Calculations on an O vacancy near the interface of amorphous Al2O3 on bixbyite In2O3(001) (0.1 Å into the bixbyite In2O3 from interface 2, at a site bonded to 1 Al + 2 In, Fermi level at the VBM of bixbyite In2O3, against O2 molecules) with HISS (remark: one site in one model; not checked against measurements) yield a defect formation energy in charge state +2 of -2.27 eV, a defect formation energy in charge state +1 of 1.38 eV and a defect formation energy in charge state 0 of 4.31 eV.
Calculations on a vacant As site close to the coherent, pseudomorphic Al0.25Ga0.75As/GaAs(001) interface (6.4 Å into the GaAs from interface 1, at a site bonded to 4 Ga, Fermi level at the VBM of GaAs, against grey As) with HSE06 hybrid DFT (remark: one site in one model; not checked against measurements) yield a defect formation energy in charge state +3 of 3.14 eV, a defect formation energy in charge state +2 of 3.23 eV, a defect formation energy in charge state +1 of 3.01 eV, a defect formation energy in charge state 0 of 3.76 eV and a defect formation energy in charge state -1 of 4.36 eV.
With DD-PBE0, we obtain for self-trapped holes (a peroxide at charge +2) in amorphous Ga-Zn oxide (Ga:Zn = 2:1) (average for sites at the top of the valence band, Fermi energy at the bottom of the conduction band, relative to the film without the defect) (remark: a learned potential made the glass; not checked against measurements, and a related check on crystals missed) a formation energy in charge state +2 of 6.00 eV.
With HSE06 hybrid DFT, we obtain for oxygen vacancy near the a-La2O3/a-SiO2 interface (2.2 Å into the amorphous La2O3 from interface 2, site bonded to 4 La, E_F at the VBM of amorphous La2O3, vs. O2 molecules) (remark: one site in one model; a nearby site is lower; a lower state of another sort isn't counted; not checked against measurements) a defect formation energy in charge state +1 of 2.38 eV.
With HISS, we obtain for interstitial Si near the interface of HfO2/SiO2 on Si(001) (2.6 Å into the amorphous SiO2 from interface 1, the upper (001) face of Si against SiO2, bonded to 2 O at charge +2, bonded to 1 O + 2 Si at charge -2, Fermi level at the VBM of Si, against Si) (remark: one site in one model; includes a wider rearrangement of the stack; the defect moves or rebonds away from this site; not checked against measurements) a defect formation energy in charge state 0 of 2.19 eV and a defect formation energy in charge state -1 of 3.47 eV.
With r2SCAN+rVV10//rev-vdW-DF2, we obtain for Al(CH3CH(CH2)CH3)Cp adsorbed on Al-terminated NiAl(100) (remark: the same calculation in rev-vdW-DF2 missed its lab check; an adsorbate's ring lies on the surface, and has nearly left its metal; some starts fell apart, so it may be short-lived) a formation energy referenced to solid Al and gas-phase CH4 and H2 of 7.07 eV.
With optB88-vdW//rev-vdW-DF2, we obtain for atomic H adsorbed on Ru/Si-terminated CsCl-type RuSi(110) precovered with 3.1 PF3 per nm² (slab cell with a surface area of 0.97 nm²) (remark: the same calculation in rev-vdW-DF2 missed its lab check on clean surfaces) a reaction energy of formation from gaseous H2 of -0.20 eV and a ΔE_ads relative to the clean surface (positive = weaker adsorption) of -0.01 eV.
Calculations on Cu(CH3NC(CH3)NCH2) adsorbed on Al/Cu-terminated η2-CuAl(001) (axes b < c < a) with optB88-vdW//rev-vdW-DF2 (remark: the same calculation in rev-vdW-DF2 missed its lab check) yield a ΔE_form (ref. Cu(s), CH4(g), NH3(g), H2(g)) of 2.98 eV.
With HISS, we obtain for a near-interfacial O vacancy in the HfO2/InP(001) heterostructure (In-terminated substrate) (2.1 Å into the amorphous HfO2 from interface 1, the upper cation-terminated (001) face of InP against HfO2, at a site bonded to 3 Hf, Fermi level at the VBM of InP, against O2 molecules) (remark: one site in one model; not checked against measurements) a defect formation energy in charge state +1 of 3.50 eV.
With HISS, we obtain for N replacing O near the interface of an amorphous SiO2 layer on amorphous InGaZnO4 (3.0 Å into the amorphous InGaZnO4 from interface 1, at a site bonded to 1 Ga + 1 In + 2 Zn, Fermi level at the VBM of amorphous InGaZnO4, against N2 molecules and O2 molecules) (remark: one site in one model; includes a wider rearrangement of the stack; not converged with the cell's size; an unsure charge correction; not checked against measurements) a defect formation energy in charge state +5 of -9.60 eV and a defect formation energy in charge state +4 of -5.99 eV.
With optB88-vdW//rev-vdW-DF2, we obtain for atomic N on Me-amd/Ir(111) (2.5 Me-amd per nm²) (1.61 nm² cell, Me-amd: N,N'-dimethylacetamidinate) (remark: the same calculation in rev-vdW-DF2 missed its lab check on clean surfaces) an E_f (vs. NH3(g), H2(g)) of 0.49 eV.
With RPBE//rev-vdW-DF2, we obtain for CH2 adsorbed on Rh(111) precovered with 11.9 F per nm² (1.01 nm² cell) (remark: the same calculation in rev-vdW-DF2 missed its lab check on clean surfaces) an E_f (vs. CH4(g), H2(g)) of 1.71 eV and a ΔE_ads relative to the clean surface (positive = weaker adsorption) of 0.52 eV.
With HSE06 hybrid DFT, we obtain for an As vacancy near the interface of pseudomorphic In0.5Ga0.5P on GaAs(001) (2.1 Å into the GaAs from interface 1, at a site bonded to 4 Ga, Fermi level at the VBM of GaAs, against grey As) (remark: one site in one model; includes a wider rearrangement of the stack; not checked against measurements) a defect formation energy in charge state -2 of 5.75 eV.
With HISS, we obtain for interstitial oxygen near the interface between SiO2 and Si(001) (2.8 Å into the Si from interface 1, bonded to 2 Si at charge 0, Fermi level at the VBM of Si, against O2 molecules) (remark: one site in one model; not checked against measurements) a defect formation energy in charge state 0 of -3.23 eV.
With optB88-vdW//rev-vdW-DF2, we obtain for Al(CH3CH(CH2)CH3)(CH3O)/Al-terminated D0₂₃-ZrAl3(110) (remark: the same calculation in rev-vdW-DF2 missed its lab check) a ΔE_form (ref. Al(s), CH4(g), H2O(g), H2(g)) of 0.86 eV.
With rev-vdW-DF2, we obtain for atomic Ni adsorbed on Ni-terminated δ-Ni2Si(100) (axes b < a < c) precovered with 1.9 PF3 per nm² (slab cell with a surface area of 1.05 nm²) (remark: this method missed its lab check on clean surfaces) an E_form relative to bulk Ni of 0.08 eV and a ΔE_ads relative to the clean surface (positive = weaker adsorption) of 0.02 eV.